First-principles data

Ga4Nb3Ti (Pmm2) by DFT (PBEsol) → volume 16 Å^3/atom